Computed values

r²SCAN predicts that KPaO3 (space group Pm-3m) has a density of 6.39 g/cm³ and a cohesive energy of 6.52 eV/atom.

rev-vdW-DF2 predicts that AlI4 (space group P21) has a density of 4.12 g/cm³, an energy above competing phases of 42 meV/atom and a states at Fermi level of 0.22 per eV per atom.

r²SCAN gives URh2B2C (space group I4/mmm) a density of 10.73 g/cm³, an energy above competing phases of -21 meV/atom, a cohesive energy of 6.62 eV/atom and a states at Fermi level of 0.27 per eV per atom.

r²SCAN gives CaMg4Pd (space group Cmcm) a density of 2.97 g/cm³, an energy above competing phases of 9 meV/atom, a cohesive energy of 2.50 eV/atom and a states at Fermi level of 0.39 per eV per atom.

r2SCAN+rVV10 predicts that Nb6PdPt (space group Pm-3) has a density of 10.39 g/cm³, a cohesive energy of 6.71 eV/atom and a states at Fermi level of 1.05 per eV per atom.

r²SCAN predicts that BaCu2 (space group P6/mmm) has a density of 5.96 g/cm³, an energy above competing phases of 39 meV/atom, a cohesive energy of 3.26 eV/atom and a states at Fermi level of 0.44 per eV per atom.

r2SCAN+rVV10 gives NbON (space group I41md) a density of 5.20 g/cm³, an energy above competing phases of 116 meV/atom and a cohesive energy of 6.72 eV/atom.

r²SCAN gives TmTl3 (space group P4/mmm) a density of 11.89 g/cm³, an energy above competing phases of 104 meV/atom and a states at Fermi level of 0.66 per eV per atom.

r²SCAN gives La4Si3 (space group I-43d) a density of 5.21 g/cm³, an energy above competing phases of -18 meV/atom, a cohesive energy of 5.01 eV/atom and a states at Fermi level of 0.03 per eV per atom.

r2SCAN+rVV10 gives LiPb2InSe4 (space group P2/m) a density of 7.09 g/cm³, a cohesive energy of 3.43 eV/atom and a states at Fermi level of 0.057 per eV per atom.

r²SCAN gives Zr5Pb3O (space group P63/mcm) a density of 9.84 g/cm³, an energy above competing phases of 39 meV/atom, a cohesive energy of 5.32 eV/atom and a states at Fermi level of 0.60 per eV per atom.

r²SCAN gives KSbO2 (space group C2/c) a density of 4.24 g/cm³ and an energy above competing phases of -47 meV/atom.

r2SCAN+rVV10 predicts that RbKSe (space group P4/nmm) has a density of 3.11 g/cm³, an energy above competing phases of 37 meV/atom and a cohesive energy of 2.75 eV/atom.

r²SCAN predicts that Th3Si5H (space group P-62m) has a density of 7.73 g/cm³, an energy above competing phases of 0 meV/atom, a cohesive energy of 5.48 eV/atom and a states at Fermi level of 0.59 per eV per atom.

PBEsol gives RuIrP (space group F-43m) a density of 12.88 g/cm³ and a states at Fermi level of 0.83 per eV per atom.

r²SCAN gives Sr2LaAlO5 (space group Ima2) a density of 5.39 g/cm³, an energy above competing phases of 17 meV/atom and a cohesive energy of 6.14 eV/atom.

r²SCAN predicts that Rb2WO4 (space group Cmcm) has a density of 4.54 g/cm³, an energy above competing phases of 18 meV/atom and a cohesive energy of 5.32 eV/atom.

r²SCAN predicts that LaMo2Ru2Si2 (space group Cmmm) has a density of 8.03 g/cm³ and a states at Fermi level of 0.837 per eV per atom.

r²SCAN predicts that PmNbO4 (space group C2/c) has a density of 6.35 g/cm³ and an energy above competing phases of -128 meV/atom.

r2SCAN+rVV10 gives Pb2SnF6 (space group P21/c) a density of 7.24 g/cm³, an energy above competing phases of 6 meV/atom and a cohesive energy of 4.22 eV/atom.

r²SCAN predicts that YScS2 (space group R-3m) has a density of 4.24 g/cm³, an energy above competing phases of 13 meV/atom, a cohesive energy of 5.69 eV/atom and a states at Fermi level of 0.49 per eV per atom.

r2SCAN+rVV10 predicts that Rb2CdIn4As (space group P4mm) has a density of 5.61 g/cm³, an energy above competing phases of 41 meV/atom, a cohesive energy of 2.39 eV/atom and a states at Fermi level of 0.23 per eV per atom.

r²SCAN gives Ir4GeP (space group P4/mmm) a density of 16.11 g/cm³, an energy above competing phases of 83 meV/atom, a cohesive energy of 6.23 eV/atom and a states at Fermi level of 0.58 per eV per atom.

r²SCAN predicts that ThAuSn (space group P-6m2) has a density of 11.70 g/cm³, a cohesive energy of 4.91 eV/atom and a states at Fermi level of 0.519 per eV per atom.